Formula  Space group  Case  Functional  Remark  Result
aqueous conversion of [Sn(NH3)(H2O)5]²⁺ (distorted pentagonal pyramidal, singlet) to [Sn(NH3)(H2O)4]²⁺ (square pyramidal, singlet)  -  balanced by liquid water  ωB97M-V/SMD//B3LYP-D4 with no outer waters  not checked against measurements  standard-state Gibbs free energy change (25 °C) -3.9 kJ mol⁻¹
Cl on O's site in amorphous In-Ga-Zn oxide (In:Ga:Zn = 2:1:1)  -  charge +1, as a chloride ion, with Cl bonded to Zn at 2.48 Å, In at 2.54 Å, In at 2.58 Å, Zn at 2.70 Å  r²SCAN  a learned potential made the glass  highest local vibrational mode frequency of the defect (harmonic, frozen host) 268 cm^-1; QTAIM charge of that Cl atom -0.64 e
O-atom loss on electron ionization of gaseous PtOBr (products: PtBr⁺ + O + 2 e⁻)  -  -  PBE0-D3(BJ)//ωB97X-D3(BJ)  not checked against measurements; a ground state's spin is unsure  thermochemical reaction threshold ΔE(0 K) 13.12 eV
Os2Al3  I4/mmm, No. 139  V_Al center, site of multiplicity 2 and symmetry 4/mmm  r2SCAN + dilute-defect thermodynamics with r2SCAN vibrations  this method missed its lab check on diffusion in compounds; uses lower magnetic states in which it wasn't relaxed  log₁₀ of the thermal-equilibrium defect concentration per lattice site at 400 °C at exact stoichiometry -28.9; lg c_d at thermal equilibrium, 400 °C, +0.2 at.% Al off stoichiometry, c_d per lattice site -32.2; lg c_d at thermal equilibrium, 400 °C, +0.2 at.% Os off stoichiometry, c_d per lattice site -25.7